DFT results

formula & space group & system & method & remark & calculated energy band gap [eV] & experiment \\
\hline
osmium diantimonide (OsSb2) & Pnnm, orthorhombic & uniaxial ε_[100] = +2%, ε_⊥ = 0 & HSE06@PBE & - & 0.64 & unstrained OsSb2 (Pnnm): band gap = 0.2 eV \\
WMo2GeSi5 & Cm, monoclinic & -3.6% uniaxial strain parallel to [010] & LAK & - & 0.00 & - \\
HfZr2CN2 & I4mm & +2.4% biaxial strain in the (001) plane, other dimensions held & r2SCAN & - & 0.00 & - \\
NiAuSn8 & C222, orthorhombic & lattice parameters set to PdAuSn8 values & PBEsol & - & 0.00 & - \\
Hf3Ta2S6Se4 & P3m1, trigonal & +2.4% (0001) biaxial strain & LDA & - & 0.00 & - \\
Mo3SSe3Te2 & - & sheet & revPBE & - & 1.41 & - \\
La2TiAlS6 & P4/mmm & - & r2SCAN & - & 0.00 & - \\
MgZnAsCl & - & isolated sheet, ε_biax = +0.5% in plane & HSE06 & - & 1.54 & - \\
AgAlMo2O8 & P2, monoclinic & -4.5% (001) biaxial strain & HSE06@PBE & - & 2.21 & - \\
Zn4SSeTe2 & Amm2, orthorhombic & - & PBEsol & - & 0.57 & - \\
MgCdZn2Te4 & Cm, monoclinic & - & PBE+D3(BJ) & - & 1.45 & - \\
Nb3VO8 & Cmmm, orthorhombic & - & optB88-vdW & not the ground state & 0.00 & - \\
Sc3Al2GaN6 & Pmm2, orthorhombic & - & vdW-DF2 & - & 1.00 & - \\
Cu3GeO4 & C2/m, monoclinic & - & PBE+U & - & 0.00 & - \\
rock-salt silver chloride & Fm-3m, cubic & - & PBE+D3(BJ) & - & 0.90 & band gap = 3.25 eV (0 K, indirect) \\
In3As2Sb & I-4m2, tetragonal & - & r2SCAN+D3(BJ) & - & 0.00 & - \\